Computed values

amorphous InGaZnO4 generated with a cooling rate of 270 K/ps, O atom (bonded to 2 In and 2 Ga at 1.90 to 2.30 Å), melt-quench model no. 5, without defects | r2SCAN with semicore states (remark: such values missed their lab check; a learned potential made the glass) | nuclear quadrupole coupling constant C_Q of ¹⁷O: -1.21 MHz